DFT results

compound  symmetry  theory  interband ε2 (0.5 eV)  interband ε2 (0.75 eV)  interband ε2 (1 eV)  interband ε2 (1.25 eV)  interband ε2 (1.5 eV)  interband ε2 (2 eV)
Ta5Ru6Cu  Immm  DFT-r2SCAN  62  50  34  34  31  23